Simulation summary

Q: What does DFT-PBEsol give for an In2Al3P2As3(11-20) slab (R3m) (6.1 Å slab)?
A: The conduction band minimum below the vacuum level is 4.91 eV.